ordered Hf0.25Zr0.75N in Pm-3m, no. 221, Nb-for-Hf substitution, sublattice concentration 1/4 by PET-OMat-S (machine-learned potential) → substitution energy 1.51 eV